4H-silicon carbide, Fe dopant on a Si site (FeSi), in its lowest form at each charge | HSE06 (remark: not checked against measurements) | relaxation volume of the defect with charge 0 3.3 Å³ | slope of the defect formation energy versus biaxial strain in the (001) plane (tensile positive) for charge state 0 -53 meV/% | dE_f/dε for uniaxial stress ∥ [100] (ε > 0 in tension, q = 0, min. over orientations) -46 meV/% | dE_f/dε for uniaxial stress ∥ [100] (ε > 0 in tension, q = 0, max. over orientations) 29 meV/%
gas-phase reaction SiH3Ph → SiH3 + Ph | PBE0-D3(BJ) | length of the Si-C bond to the dissociating ligand before dissociation 1.867 Å | total Mayer-Wiberg bond order to the leaving ligand 0.92 | relaxed force constant of the dissociating bond 300 N/m | sum of Bader atomic charges over the leaving ligand in the reactant -0.71 e | electronic bond dissociation energy without fragment relaxation 419 kJ/mol